Calculations on V3W5 (Im-3m, no. 229) ((110) biaxial strain, ε = +0.75%) with PBEsol yield a lowest zone-center optical phonon frequency (negative if imaginary) of 147.9 cm⁻¹.